Computed values

ScCuSn [F-43m]
functional: DFT (r2SCAN)
bulk modulus B: 94 GPa

TlBiTe2 [R-3m]
functional: r²SCAN+rVV10
bulk modulus B: 35 GPa

tetragonal CoRbO₂ [No. 122]
functional: r²SCAN+rVV10
bulk modulus B: 65 GPa

Li6YBi3 [P-3m1]
functional: DFT (r2SCAN)
bulk modulus B: 35 GPa

tetragonal AgO₂ [No. 136]
functional: DFT-PBE
bulk modulus B: 130 GPa

ScNi2Si3 [I4/mmm]
functional: DFT (r2SCAN)
bulk modulus B: 150 GPa

cubic RhBiS [No. 198]
functional: r²SCAN+rVV10
bulk modulus B: 125 GPa

Na2TiTaO5F [Pc]
functional: DFT (r2SCAN)
bulk modulus B: 122 GPa